Simulation summary

Within r2SCAN+rVV10, Sc5Sn3O in P6_3/mcm, #193 is found to have a density of 5.56 g/cm³, an energy above competing phases of 0 meV/atom, a cohesive energy of 5.17 eV/atom and a states at Fermi level of 0.39 per eV per atom.

Within r2SCAN+U, BaCo(SO4)2 in P-3, #147 is found to have a density of 4.00 g/cm³ and an energy above competing phases of 14 meV/atom.

CaBeTi2O6 in Pmc2_1, #26 was studied in r2SCAN meta-GGA, where its density equals 3.89 g/cm³, its energy above competing phases equals 123 meV/atom and its cohesive energy equals 6.43 eV/atom.

ordered MgGaSbTe0.5Se0.5 in Pm, #6 was studied in r2SCAN+rVV10, where its density equals 4.53 g/cm³, its energy above competing phases equals 93 meV/atom and its cohesive energy equals 3.20 eV/atom.

BaNdNbVO6 in P-42_1m, #113 was studied in r2SCAN meta-GGA, where its density equals 6.75 g/cm³ and its states at Fermi level equals 0.23 per eV per atom.

Within r2SCAN meta-GGA, InHf6N4 in R-3m, #166 (spin polarization neglected) is found to have a density of 12.94 g/cm³, a cohesive energy of 6.89 eV/atom and a states at Fermi level of 0.255 per eV per atom.

Cu2VTe2 in R-3m, #166 was studied in HSE06+D3, where its density equals 7.35 g/cm³ and its energy above competing phases equals 1 meV/atom.

ordered CuIn0.5Ga0.5O2 in P-3m1, #164 was studied in r2SCAN+rVV10, where its density equals 6.42 g/cm³, its energy above competing phases equals 73 meV/atom and its cohesive energy equals 4.57 eV/atom.

In the lab, MoO3 (orthorhombic layer structure, Pbnm, Pnma) shows a density of 4.709 g/cm³ (298 K, from lattice parameters). In the lab, MoO3 (rhombic, Pnma) shows a cohesive energy of 5.5367 eV per atom (0 K). molybdic oxide in P6_3/m, #176 was studied in r2SCAN meta-GGA, where its density equals 3.88 g/cm³, its energy above competing phases equals 45 meV/atom and its cohesive energy equals 5.56 eV/atom.

ordered MgHfTe2I0.5Br1.5 in P3m1, #156 was studied in r2SCAN+D4, where its density equals 5.79 g/cm³, its energy above competing phases equals 16 meV/atom and its states at Fermi level equals 0.08 per eV per atom.

KDy2CuO4 in P63/mmc was studied in r2SCAN+U, where its density equals 6.52 g/cm³ and its energy above competing phases equals 31 meV/atom.

Within r2SCAN meta-GGA, MoIr in P-6m2, #187 is found to have a density of 16.23 g/cm³, an energy above competing phases of 144 meV/atom, a cohesive energy of 6.57 eV/atom and a states at Fermi level of 0.74 per eV per atom.

RaNiO3 in P4mm, #99 was studied in r2SCAN meta-GGA, where its density equals 8.27 g/cm³, its energy above competing phases equals 361 meV/atom, its cohesive energy equals 4.46 eV/atom and its states at Fermi level equals 0.44 per eV per atom.

Sc12C5S7 in P-31m, #162 was studied in r2SCAN meta-GGA, where its density equals 3.62 g/cm³, its energy above competing phases equals 3 meV/atom, its cohesive energy equals 6.12 eV/atom and its states at Fermi level equals 0.23 per eV per atom.

Within r2SCAN+U, Rh11VO18 in Pc, #7 is found to have a density of 8.04 g/cm³ and an energy above competing phases of 17 meV/atom.

Tl2Si2O7 in C2/m, #12 was studied in r2SCAN meta-GGA, where its density equals 6.80 g/cm³, its energy above competing phases equals 17 meV/atom and its cohesive energy equals 5.02 eV/atom.